DFT results

crystal, space group, functional, result
Hf3B2O, #156, DFT (r2SCAN), density 12.57 g/cm³; energy above competing phases 107 meV/atom; cohesive energy 7.11 eV/atom; states at Fermi level 0.39 per eV per atom
Ta5W4B2, #127, DFT (r2SCAN), net magnetic moment 0.00 μB/atom
Mg6HfN2, #164, DFT (r2SCAN), phonon-limited resistivity at 300 K along the best direction 7.71 μΩ cm; ratio of the highest to the lowest resistivity by direction 7.85; phonon-limited resistivity at 77 K by Ziman's formula in r2SCAN 1.16 μΩ cm; rise of the phonon-limited resistivity with temperature at 300 K in r2SCAN 0.411 % per K; Drude lifetime of the electrons at 300 K in r2SCAN 18.6 fs; plasma energy in r2SCAN 4.91 eV
GaZr2NbO8, #121, hybrid DFT (HSE06), calculated band gap 4.40 eV